DFT results

La2O3(0001) (hexagonal, hydroxylated, 10.0 OH/nm²), C atom (in C6H16N2Zr; bonded to 3 H and N; one of 2 alike) of the adsorbed product of the step O-H* + O-Zr(NEtMe)3* → (O)2Zr(NEtMe)2* + HNEtMe (earlier: Zr(NEtMe)4 binds at O-H and loses NEtMe as HNEtMe), adsorption density 0.83 nm⁻² / r2SCAN ΔSCF on r2SCAN+rVV10 geometries (remark: not checked against measurements; one of several forms of this termination; the surface is metastable, as it has a lower form; the product may have lower forms) / initial-state part of the C 1s shift (relative to C bonded to 3 H and N in gaseous Zr(NEtMe)4, a mean over 4 such atoms) -0.97 eV
SiO2/4H-SiC (polar faces), C atom (bonded to 1 H at 1.08 Å and 3 Si at 1.86 to 1.87 Å; bonded to the added H; 3.9 Å into the 4H-SiC from the interface at the Si face (0001) of 4H-SiC) at a Si vacancy with added 3 H (charge 0; spin moment 1 μB; 3.1 Å into the 4H-SiC from the interface at the Si face (0001) of 4H-SiC) in a stack / PBEsol ΔSCF on HSE06 geometries (remark: atoms' shifts narrowly missed their lab check; one small model of the interface; the mean of any spin-split line) / C 1s binding energy shift with respect to the same atom without the defect -0.02 eV
inward diffusion of O at the Si-terminated IrSi(011) surface, axes b < a < c, the most weakly bound atom of an adsorbed layer of 5.1 O atoms/nm² (4 per cell), with the others left on the surface, from its most stable site on the surface to that up to 2.15 Å deep / rev-vdW-DF2 (remark: not checked against measurements; the layer reconstructs the surface, and other reconstructions may be lower; metastable, as a structure with a displaced host atom lies lower; a whole plane shifted sideways, so it may depend on the slab's size; rough, as the saddle is mainly a motion of other atoms; the saddle leads to a state with another adatom moved) / zero-point energy (ZPE) contribution to the activation barrier -0.03 eV
otherwise H-covered Si(001)-2×1, reaction F* + H* → HF(g) (recombinative desorption) at facing atoms of two dimer rows (Si-F and Si-H), 2.36 nm² cell / r2SCAN+rVV10 (remark: not checked against measurements) / reaction energy ΔE with the products at infinite separation 3.37 eV / reaction energy with the products still adsorbed 3.33 eV / gaseous product desorption energy 0.04 eV
ceria (CeO2) (No. 225), K incorporated on the Ce sublattice (K_Ce) / DD-RSH-CAM / d_NN(K–O) at q = +1 2.63 Å / potassium displacement from the lattice site in the +1 charge state 0.18 Å / d_NN(K–O) at q = -1 2.56 Å / potassium displacement from the lattice site in the -1 charge state 0.09 Å / d_NN(K–O) at q = -3 2.59 Å / potassium displacement from the lattice site in the -3 charge state 0.00 Å
gaseous RhH(PH2)Cp(CO) / ωB97X-D3(BJ) / net dipole moment 2.95 D
a 3-atom Nb cluster on bare tetragonal W2N(001), of the β-Mo2N type, lowest form found, unreacted with the surface / r2SCAN+rVV10 (remark: this method missed its lab check; rests on an intact structure that is metastable against reacting with the surface; the slab's magnetism may be an artefact; the surface is metastable, as it has a lower form) / E_b = [n E_adatom/slab − E_cluster/slab − (n − 1) E_slab]/n 0.44 eV / energy required to detach a single atom from the cluster onto the bare surface as an isolated adatom 0.93 eV / E_f/atom, referenced to the bulk metal 0.69 eV / cluster binding energy per atom with respect to atoms in vacuum (> 0 if bound) 6.07 eV
cubic gallium antimonide (No. 216), under equibiaxial tensile strain in the (100) plane, relaxed along the normal / RPBE / mean in-plane Cauchy stress at a biaxial strain of 12% 5.36 GPa / mean in-plane Cauchy stress at a biaxial strain of 14% 5.72 GPa / mean in-plane Cauchy stress at a biaxial strain of 16% 5.89 GPa / mean in-plane Cauchy stress at a biaxial strain of 17% 5.94 GPa / mean in-plane Cauchy stress at a biaxial strain of 18% 5.90 GPa / mean in-plane Cauchy stress at a biaxial strain of 19% 5.78 GPa
amorphous In-Ga-Zn oxide (In:Ga:Zn = 1:2:1), O atom (bonded to 1 In, 2 Ga and 1 Zn; 2.91 Å from the defect) at interstitial H (charge +1; as a hydroxyl; nearest metals Ga at 2.3 Å, Ga at 2.4 Å, In at 2.8 Å, Ga at 2.9 Å and In at 3.0 Å) / r2SCAN meta-GGA (remark: such values missed their lab check; a learned potential made the glass; includes a lasting rearrangement of the glass) / ¹⁷O NMR quadrupolar coupling parameter C_Q 2.14 MHz / EFG tensor asymmetry 0.77
wurtzite Al0.67Sc0.33N(0001) film sandwiched between two W(110) electrodes under short-circuit boundary conditions, 8 cation planes thick, ordered alloy with zigzag chains of the rarer cation, bcc W strained to fit the film, abrupt single-domain model, with 1/3 N removed for each outermost cation at its top interface, polarized toward the top interface, planes counted from the interface that the polarization points away from / r2SCAN+rVV10 (remark: not checked against measurements) / mean net Bader charge on the cations of cation layer 1 2.18 e / mean net Bader charge on the cations of cation layer 2 2.22 e / mean net Bader charge on the cations of cation layer 3 2.23 e / mean net Bader charge on the cations of cation layer 4 2.23 e / mean net Bader charge on the cations of cation layer 5 2.23 e / mean net Bader charge on the cations of cation layer 6 2.22 e
amorphous In-Ga-O with In:Ga = 1:5, Ga atom (bonded to 4 O; 3.63 Å from the defect) at an O vacancy (charge 0; the missing O was bonded to 1 In and 2 Ga; nearest metals Ga at 1.3 Å, Ga at 1.8 Å, In at 2.4 Å, Ga at 3.3 Å and Ga at 3.6 Å) / r2SCAN meta-GGA (remark: such values missed their lab check; a learned potential made the glass) / C_Q(⁷¹Ga) 11.0 MHz / EFG tensor asymmetry 0.31
Ru(0001), with a quarter layer of O in hcp hollows (2×2), band of the antisymmetric N-C stretch of CH3 bonded to N (mixed with the rock of CH3 bonded to N; the higher in wavenumber of 2 such; 2 modes per cell) at the reacting site after the step Hf(NMe2)4 → Hf(NMe2)3* + NMe2*, 1.0 nm² cell / GGA-PBEsol (remark: such values missed their lab check in r2SCAN+rVV10; the product may have lower forms) / intensity-weighted band centre (harmonic) 1159 cm^-1
an O vacancy near the interface of Al2O3 on Ge(001), 0.4 Å into the amorphous Al2O3 from interface 1, the upper (001) face of Ge against Al2O3, at a site bonded to 1 Al + 2 Ge / HSE06 hybrid DFT (remark: one site in one model; one charge is only metastable; includes a wider rearrangement of the stack; the carrier is trapped on other atoms nearby; its rebonding leaves an atom further out short of a bond; not converged with the cell's size; this method missed its lab check) / thermodynamic transition level ε(0/-1) relative to the Ge valence band maximum 1.17 eV / E_CBM(Ge) − ε(0/-1) -0.51 eV / 0/-1 CTL referenced to the VBM of amorphous Al2O3 3.45 eV / E_CBM(a-Al2O3) − ε(0/-1) 1.99 eV / thermodynamic transition level ε(0/-2) relative to the Ge valence band maximum 0.88 eV / E_CBM(Ge) − ε(0/-2) -0.22 eV
RuAl (Pm-3m), La migration by the vacancy mechanism, starting from La on Ru's site and a vacancy of Ru, whose lowest pair has La moved to Al's site / optB86b-vdW on r2SCAN geometries (remark: not checked against measurements; an upper bound; activation energies built on it missed their lab check) / migration energy for three-dimensional diffusion 2.69 eV / maximum saddle-point energy of the dopant-moving jumps, with the lowest dopant–vacancy pair as zero 1.64 eV
MoF6 (g) + 3 SiH4 (g) = Mo (s) + 3 SiF2 (g) + 6 H2 (g) / r2SCAN+rVV10//rev-vdW-DF2 (remark: this method missed its lab check, putting depositions too far uphill) / reaction energy (electronic) -1.03 eV / free energy change of the reaction at 200 °C, 1 bar of each gas -4.57 eV / free energy change of the reaction at 300 °C, 1 bar of each gas -5.24 eV / free energy change of the reaction at 400 °C, 1 bar of each gas -5.92 eV
amorphous In-Ga-Zn oxide (In:Ga:Zn = 2:3:1), O atom (neighbours Ga at 1.81 Å (which has 4 O), Ga at 1.97 Å (6 O), In at 2.16 Å (6 O)), defect-free, quenched sample 4, 1 eV broadening, energy scale calibrated to ZnO's measured peak / r2SCAN with a full core hole (remark: such values missed their lab check; a learned potential made the glass) / O K-edge XANES onset energy at σ = 0.25 Mb 532.19 eV / spectral centroid E_c of the oxygen K-edge absorption in the range 528 to 548 eV 538.65 eV / energy of the 1st of 2 peaks in the oxygen K-edge X-ray absorption spectrum 534.9 eV / E_peak (O K-edge XAS, 2nd of 2 peaks) 538.6 eV
amorphous Al2O3 with 7.2 OH per nm², N atom (in C12H31MoN4; bonded to H, 2 C and Mo; donating an H bond to O) of reacted Mo(NtBu)2(NMe2)2 (turned into C12H31MoN4 (with H from the slab, on O)), coverage 0.45 per nm² / r2SCAN ΔSCF on r2SCAN+rVV10 geometries (remark: not checked against measurements; one small patch, and a learned potential made the glass; the surface is metastable, as it has a lower form; other products may be lower) / N 1s XPS binding-energy shift relative to N bonded to 2 C and Mo in gaseous (tBuN)2(Me2N)2Mo 1.98 eV / initial-state part of the N 1s shift (relative to N bonded to 2 C and Mo in gaseous Mo(NtBu)2(NMe2)2) 2.11 eV / final-state (screening) part of the N 1s shift (relative to N bonded to 2 C and Mo in gaseous Mo(NtBu)2(NMe2)2) -0.13 eV
SiH3N(CH3)2* → N(CH3)2* + SiH3* on tetragonal WSi2(112) (Si-terminated) with 14.5 F/nm² preadsorbed, A = 1.24 nm² / optB88-vdW//rev-vdW-DF2 (remark: the same calculation in rev-vdW-DF2 missed its lab check on clean surfaces' barriers; the layer has a lower arrangement that the search missed; the barrier may be too high, as the path starts above the reactants' lowest state; the surface itself rearranges; the layer rearranges into a higher form than its reference, and a lower one may exist; may include a further rebuilding of the surface) / apparent activation energy relative to the gas-phase reactant 1.79 eV / change in transition-state energy from the clean surface, with both energies relative to the gas 2.48 eV
amorphous indium gallium zinc oxide with an atomic ratio of In:Ga:Zn = 1:4:1, O atom (bonded to 3 Ga; 3.13 Å from the defect) at an O vacancy holding one H (charge -1; as H on metal; the missing O was bonded to 2 Ga and 1 Zn; nearest metals Ga at 1.3 Å, Ga at 1.7 Å, Zn at 2.1 Å, Ga at 3.0 Å and Ga at 3.5 Å) / HSE06 on r2SCAN geometries (remark: such values missed their lab check; a learned potential made the glass; metals trap two of the electrons, and in HSE06 such forms are almost never as stable as charge +1) / ¹⁷O NMR quadrupolar coupling parameter C_Q 5.70 MHz
bare Ta(110), reaction W(CO)5* → W(CO)4* + CO* (further dissociation; following W(CO)6 → W(CO)5* + CO*; the grafted W is bonded to four Ta of the surface), 1.23 nm² cell / r2SCAN+rVV10 (remark: the starting surface has a lower form) / zero-point vibrational energy correction to the barrier height -0.04 eV / change in the calculated reaction energy on including ZPE -0.01 eV
amorphous SiOC (9 at.% C, no H, modeled as Si42C10O64), reaction Si-O + HBr → Si-Br + H-O of one molecule with one Si-O bond, TS, one typical site with d(Si–O) = 1.66 Å and ∠Si–O–Si = 129° before reaction, attacked Si bound to 3 O + 1 C, leaving O to 2 Si / r2SCAN+rVV10 (remark: the glass is a bond-switching model; the attacked bond doesn't fully break) / interatomic distance from the attacked Si center to the leaving-group O 1.88 Å / distance from the molecule-derived Br to the attacked Si site 2.64 Å / interatomic distance between the reacting molecule's Br and the migrating H 1.96 Å / O···H distance (leaving atom to transferred atom) 1.01 Å
antipolar orthorhombic (Pbca) HfO2 with Ca on 3.12% of cation sites, compensating vacancies on 1.56% and uncompensated vacancies on 3.12% of O sites, zero external stress, random alloy modelled by one Hf31CaO61 SQS / r2SCAN meta-GGA (remark: not checked against measurements) / smallest of the three pseudocubic lattice parameters 5.007 Å / b_pc (a_pc ≤ b_pc ≤ c_pc) 5.065 Å / max(a_pc, b_pc, c_pc) 5.229 Å
(001)-oriented ferroelectric PbZr0.5Ti0.5O3 film (P4mm) sandwiched between short-circuited iridium-terminated IrAl(001) electrodes, 16 cation planes thick, ending in (Zr,Ti)O2 below and PbO above, ordered alloy, CsCl-type IrAl strained to fit the film, abrupt single-domain model / PBEsol on r2SCAN+rVV10 geometries (remark: not checked against measurements; the electrode is strained by up to 5.7%; an energy is sensitive to the k-mesh) / energy asymmetry between the polar states, E(P_up) − E(P_down) -0.57 J m-2
hydrogen-terminated germanium (110) with one Ge-H bond per top-layer atom, etch step (*Ge)(*GeH)Ge(OH)2 + H2O(g) + NH3(g) → (*Ge)Ge(OH)3 + *GeH2 + NH3(g) (H2O breaking the Ge-Ge chain bond, with NH3 as the proton's relay; once the site has reacted with 1 H2O), in-plane cell area of 1.36 nm² / r2SCAN+rVV10 / Δμ_z per cell (TS − initial surface, z pointing out of the surface) 0.52 e Å / net charge on the reacting O atom at the transition state from Hirshfeld population analysis -0.27 e / net charge on the reacting N atom at the transition state from Hirshfeld population analysis -0.15 e / change in perpendicular dipole moment per cell from the starting surface to the end of the step (positive towards the vacuum, any evolved gas removed) 0.07 e Å